Calculated properties

Crystal	Space group	Case	Functional	Remark	Result
RhS₃Sb	-	nanosheet	PBEsol	-	ionization potential 5.0 eV
C₂GeInTi₄(112̄0)	No. 187	6.2 Å film	r²SCAN+SOC	doubtful: it includes the strain energy of another functional's geometry	surface energy 2.4 J/m2
Sc4AgAl3	Pmmm	neutral Sc vacancy (next to 2 Ag and 6 Al), 32-atom cell	r2SCAN	-	density of states within about 0.4 eV of the Fermi level 0.626 states/eV per atom
Cs₂F₆Hg	No. 225	neutral Cs self-interstitial, 36-atom cell, from the pure elements	PET-MAD-S 1.6 (machine-learned potential)	-	formation energy -4.7 eV
Ba3RuCu2O9	P-3m1	neutral Cu vacancy, 30-atom cell	r²SCAN+rVV10	doubtful	density of states within about 0.4 eV of the Fermi level 0.409 states/eV per atom; largest spin moment on one atom 1.094 μB
CdPb₂SnTe₄(110)	No. 99	12.6 Å film	r2SCAN	-	ionization potential 4.3 eV
Co₂Ni₃Pt₂	No. 12	neutral interstitial C, 28-atom cell	PBEsol	-	density of states within about 0.4 eV of the Fermi level 1.213 states/eV per atom; spin polarisation near the Fermi level -51.66 %; net spin moment of the cell 22.2 μB; largest spin moment on one atom 1.815 μB
Pd2Ag7	P-31m	(10-10) surface, 17.0 Å film	PBEsol	-	density of states within about 0.2 eV of the Fermi level 0.323 states/eV per atom
alpha-O₄TeV	No. 14	vanadium-site In, 1 in 8	BEEF-vdW	-	net spin moment of the cell 6.002 μB; largest spin moment on one atom 0.994 μB
Ag₃Br₂Cl₂	No. 2	Br-site S, 1 in 10	WC	-	density of states within about 0.4 eV of the Fermi level 0.513 states/eV per atom
O₁₂UY₆	No. 148	O-site S (4-fold site), 1 in 24	PBEsol	-	lattice constant a 9.971 Å; lattice constant c 9.303 Å; mean distance from the doped site to its 4 nearest neighbours 2.578 Å; change in volume per atom 2.503 %
C₃Hf₄N₃Nb₂	No. 10	-	r2SCAN	-	lattice constant a 5.574 Å; lattice constant b 3.214 Å; lattice constant c 7.828 Å